Computed values

[DFT-PBEsol] La2CdPbO4Br2 (Amm2): bulk modulus = 28 GPa
[PET-OMAD-S (machine-learned potential)] InGa2Sb3 (C2/m): bulk modulus = 43 GPa
[PET-OMat-S (machine-learned potential)] Mg3Zn4Se7 (R3): bulk modulus = 51 GPa
[EAM (force field)] PtCu4 (I4/m): bulk modulus = 155 GPa
[DFT-PBEsol] LiSr2AgAs2 (P-6m2): bulk modulus = 50 GPa
[DFT-PBEsol] CaMgSn (Pnma): bulk modulus = 44 GPa
[DFT-HSE06] InSnSb (P6_3mc): bulk modulus = 37 GPa
[MACE-MPA-0 (machine-learned potential)] SrMgCuZn (R3m): bulk modulus = 31 GPa
[DFT-HSE06] ordered Ta1.5Nb0.5Re (P4/mmm): bulk modulus = 257 GPa
[DFT-PBEsol] Zr3V3Au2 (R32): bulk modulus = 155 GPa
[DFT-PBEsol] Fr2Se3 (Cmc21): bulk modulus = 11 GPa
[PET-OMAD-S (machine-learned potential)] Ba2SrIn (P4mm): bulk modulus = 13 GPa
[PET-OMat-S (machine-learned potential)] PbSi3Ge8 (P1): bulk modulus = 58 GPa
[Stillinger-Weber (force field)] HgZnSTe (R3m): bulk modulus = 69 GPa
[DFT-PBEsol] Cu2ZrSeS2 (Cm): bulk modulus = 59 GPa
[DFT (LDA)] ordered In0.5Al0.5As0.25Sb0.75 (Pmm2): bulk modulus = 54 GPa
[DFT-PBEsol] Cs2RbRhF6 (R-3): bulk modulus = 37 GPa
[DFT-PBEsol] SrPtAl2Si (I4mm): bulk modulus = 93 GPa
[r2SCAN+rVV10] ordered GeS1.5Te0.5 (P3m1): bulk modulus = 40 GPa
[DFT-PBEsol] TaV3Nb2Ru2 (Fmmm): bulk modulus = 232 GPa
[PET-MAD-S 1.6 (machine-learned potential)] HfTi2Pt4P4 (I-42m): bulk modulus = 126 GPa
[PET-OMAD-S (machine-learned potential)] wurtzite MgTe: bulk modulus = 36 GPa
[DFT-HSE06] RbVOCl4 (C2): bulk modulus = 6 GPa
[PET-OMat-S (machine-learned potential)] Cu3AsSeS3 (R3m): bulk modulus = 70 GPa